First-principles data

PET-OMat-S (machine-learned potential) gives LaGa$_2$Ge$_2$ in #164 a C$_{44}$ of 41.53 GPa, an isotropic Poisson ratio (VRH) of 0.265, a longitudinal sound velocity v$_l$ (polycrystalline) of 4.145 km s⁻¹, a v$_t$ (polycrystal) of 2.342 km s⁻¹ and an elastic Debye temperature θ$_D$ of 271.4 K.
GGA-PBEsol predicts that substitutional ruthenium on the rhodium site (11-fold site) in TiRh$_5$As in #123 (sublattice concentration 1/20) (remark: doubtful: the average over energy may be far from the value at the Fermi level itself, and can even change the other way) has a mean density of states in a window of roughly ±0.4 eV centred on E$_F$ of 0.853 states/eV per atom.
GGA-PBEsol gives substitutional cobalt on the nickel site (site 1 of 3) in Cr$_3$Ni$_5$ in #65 (sublattice concentration 1/20) (remark: doubtful) a mean density of states in a window of roughly ±0.4 eV centred on E$_F$ of 1.230 states/eV per atom, a spin polarization ratio near the Fermi energy of 33.61 %, a total spin magnetic moment of the cell of 6.374 μB and a maximum local spin moment of 1.573 μB.
LDA gives the (11-20) facet of CdHg$_3$S$_2$Te$_2$ in #160 (film thickness 4.4 Å) an ionization energy of 5.53 eV.
PET-OMat-S (machine-learned potential) predicts that a neutral vacancy on the hydrogen sublattice in SrPtH$_4$ in #71 (36-atom supercell, elemental reference states) has a formation enthalpy of 1.20 eV.
r²SCAN gives the (010) facet of scotlandite (PbSO$_3$) (film thickness 10.6 Å) an average nearest-neighbor distance ⟨d$_{NN}$⟩ of 1.717 angstrom, an extent of the slab's atomic coordinates along the surface normal of 10.30 angstrom and a shortest interatomic contact of 1.489 angstrom.
r2SCAN+SOC gives substitutional lithium on the zinc site (site 1 of 3) in MgLa$_2$Zn$_4$Si$_3$ in #21 (sublattice concentration 1/12) a substitution energy E$_{sub}$ of -0.62 eV.
optB88-vdW gives the (100) facet of Hf$_2$PdGe$_2$ in #127 (film thickness 13.1 Å) (remark: doubtful: it includes the strain energy of another functional's geometry) a surface energy σ of 1.79 J/m².
r²SCAN gives Ga substituting for Sn in Ni3Sn in P63/mmc (1 in 6) a cell length a of 5.212 angstrom, a length of lattice vector c of 4.181 angstrom, a mean dopant–neighbour distance over the 12 closest atoms of 2.564 angstrom and a relative change in volume per atom of -1.901 %.
BLYP gives Sc3Hf3Ti2N8 in R-3m (remark: doubtful: it includes the strain energy of another functional's geometry) an energy relative to the composition-weighted average of Sc$_3$Hf$_5$N$_8$ and Sc$_3$Ti$_5$N$_8$ in their R-3m forms of 13.02 meV atom⁻¹.
r2SCAN+SOC gives Y$_2$SbTe in #123 (remark: doubtful) a mean density of states in a window of roughly ±0.4 eV centred on E$_F$ of 0.358 states/eV per atom.
optB88-vdW gives Pb substituting for Sn (site 3 of 3) in Sn5BiSe6 in C2/m (1 in 20) (remark: doubtful: it includes the strain energy of another functional's geometry) a substitution energy E$_{sub}$ of -0.37 eV.
r²SCAN predicts that the (001) facet of ZrFe$_4$Si$_2$ in #136 (film thickness 3.7 Å) has a total magnetic moment per atom of 1.71 μ_B/atom.
HSE predicts that neutral helium in an interstitial position in LiVF$_6$ in #12 (32-atom supercell, elemental reference states) (remark: doubtful: it includes the strain energy of another functional's geometry) has a formation enthalpy of 0.23 eV.
r²SCAN predicts that Mg5In4Al in P4/mmm has a cell length a of 3.199 angstrom, a length of lattice vector c of 21.45 angstrom, a theoretical density of 4.598 g/cm3, an average nearest-neighbor distance ⟨d$_{NN}$⟩ of 3.098 angstrom and a shortest interatomic contact of 3.003 angstrom.
r²SCAN predicts that Mg$_3$ZnSi$_4$N$_8$ in #5 has a cell volume per atom of 10.5 Å^3/atom.
r²SCAN predicts that the (110) facet of AuCu$_2$Zn in #47 (film thickness 4.4 Å) (remark: doubtful) has a workfunction of 4.69 eV.
N12 gives YRh$_2$Sn in #194 (remark: doubtful: it includes the strain energy of another functional's geometry) a formation enthalpy of -0.78 eV per atom.
HSE predicts that the (001) facet of Hf$_2$TaGe$_6$ in #21 (film thickness 20.7 Å) (remark: doubtful: it includes the strain energy of another functional's geometry) has a surface energy σ of 1.77 J/m².
r²SCAN predicts that the (100) facet of CaPdPtGe$_2$ in #129 (film thickness 6.5 Å) has a workfunction of 4.12 eV.
GGA-PBEsol gives CrFe$_2$AlB$_4$ in #47 a mean density of states in a window of roughly ±0.4 eV centred on E$_F$ of 0.494 states/eV per atom, a spin polarization ratio near the Fermi energy of -9.48 % and a maximum local spin moment of 1.153 μB.
HSE predicts that the (001) facet of Ta$_5$Mo$_2$ in #12 (film thickness 21.5 Å) (remark: doubtful: it includes the strain energy of another functional's geometry) has a surface energy σ of 3.20 J/m².
HSE12s gives the (110) facet of Ag$_8$P in #139 (film thickness 12.1 Å) a workfunction of 4.12 eV.
GGA-PBEsol gives substitutional manganese on the molybdenum site in Ta$_5$Mo in #164 (sublattice concentration 1/6) a substitution energy E$_{sub}$ of 0.39 eV.
HSE gives a neutral vacancy on the selenium sublattice (next to 4 Pd) in Pd$_5$CuSe$_8$ in #119 (28-atom supercell, elemental reference states) (remark: doubtful: it includes the strain energy of another functional's geometry) a formation enthalpy of 1.13 eV.
LDA predicts that substitutional chlorine on the selenium site (site 1 of 2) in Y$_4$ZnSe$_3$ in #139 (sublattice concentration 1/12) (remark: doubtful: it includes the strain energy of another functional's geometry) has a substitution energy E$_{sub}$ of 0.41 eV.
HSE predicts that substitutional bismuth on the tellurium site (site 1 of 2) in ScInTe$_2$ in #160 (sublattice concentration 1/14) has a mean density of states in a window of roughly ±0.4 eV centred on E$_F$ of 0.110 states/eV per atom.
HSE predicts that a neutral vacancy on the indium sublattice (site 1 of 7) in In$_7$P$_4$As$_3$ in #8 (supercell of 42 atoms) (remark: doubtful: the moment doesn't fit the electron count, so bands are partly filled on this k-mesh) has a calculated max. energy gap near E$_F$ of 0.612 eV, a calculated energy of the lowest unoccupied state relative to the highest occupied state of 0.000 eV, a total spin magnetic moment of the cell of 0.747 μB and a maximum local spin moment of 0.147 μB.
SG4 predicts that the (100) surface of ScZrS in P4/nmm (7.2 Å film) has a workfunction of 3.27 eV.
HISS+SOC predicts that a neutral germanium-on-selenium antisite (site 1 of 8) in SnGeSe$_2$ in #8 (supercell of 48 atoms) has a calculated energy of the lowest unoccupied state relative to the highest occupied state of 0.000 eV.
HSE gives the (001) facet of CrCu$_8$ in #139 (film thickness 3.6 Å) a mean density of states in a window of roughly ±0.2 eV centred on E$_F$ of 0.296 states/eV per atom and a maximum local spin moment of 4.085 μB.
r²SCAN gives a neutral lanthanum-on-rhodium antisite (site 2 of 2) in LaRh$_2$P$_2$ in #154 (supercell of 30 atoms) a mean outward relaxation of the nearest neighbours around the defect of 0.220 angstrom and a displacement d$_{max}$ of the most displaced host atom of 0.659 angstrom.